Calculated properties

Within DD-RSH-CAM, substitutional Fe on the Nb site (Fe_Nb) in rhombohedral LiNbO₃ [R3c, rhombohedral] (remark: this charge state isn't settled) is found to have a distance from the Fe atom to its nearest neighbour, O (charge +6) of 1.78 Å, a displacement of the Fe atom from the lattice site (charge +6) of 1.10 Å, a distance from the Fe atom to its nearest neighbour, O (charge +5) of 1.79 Å, a displacement of the Fe atom from the lattice site (charge +5) of 1.14 Å, a distance from the Fe atom to its nearest neighbour, O (charge +4) of 1.86 Å and a displacement of the Fe atom from the lattice site (charge +4) of 0.80 Å.